Computed values

Task: estimate the result of a learned potential for amorphous Ge0.12Sb0.22Se0.218S0.442.
Answer: ⟨r⟩ 2.489